Calculated properties

| crystal | symmetry | method | E_form [eV atom⁻¹] |
|---|---|---|---|
| Be4SiC3N8 | C2 | RPA@r2SCAN | -0.6 |